DFT results

rev-vdW-DF2 gives cyclo[CCCCHCHCH] adsorbed on Si/Ti-terminated C54-TiSi2(131) (axes a < b < c) a shortest C–Si bond length between adsorbate and surface of 1.85 Å, a shortest C–Ti bond length between adsorbate and surface of 2.08 Å, a largest C-C bond length inside the adsorbate of 1.44 Å and a longest C-H bond length in the adsorbate of 1.10 Å.
rev-vdW-DF2 predicts that cyclo[CCHCHCHCH] adsorbed on Si-terminated tetragonal MoSi2(112) has a shortest C–Si bond length between adsorbate and surface of 1.87 Å, a shortest C–Mo bond length between adsorbate and surface of 2.56 Å, a largest C-C bond length inside the adsorbate of 1.49 Å and an adsorbate C–H bond length of 1.09 Å.
rev-vdW-DF2 gives adsorbed C₂H₅ on Co/Si-terminated CoSi₂(110) a shortest C–Si bond length between adsorbate and surface of 1.93 Å, an adsorbate C–H bond length of 1.10 Å and an adsorbate C–C bond length of 1.53 Å.
rev-vdW-DF2 gives CpH adsorbed on Si-terminated NiSi2(111) a shortest C–Si bond length between adsorbate and surface of 2.01 Å and a largest C-C bond length inside the adsorbate of 1.55 Å.
rev-vdW-DF2 gives CH₃N(CH₃)CH₂C(CH₃)O* on NiSi(010) (Ni/Si termination, cell with b < a < c) a shortest C–Si bond length between adsorbate and surface of 2.00 Å, a shortest O–Si bond length between adsorbate and surface of 1.68 Å, a shortest N–Ni bond length between adsorbate and surface of 2.13 Å, an adsorbate C–C bond length of 1.52 Å, an adsorbate C–O bond length of 1.45 Å and a longest C-N bond length in the adsorbate of 1.49 Å.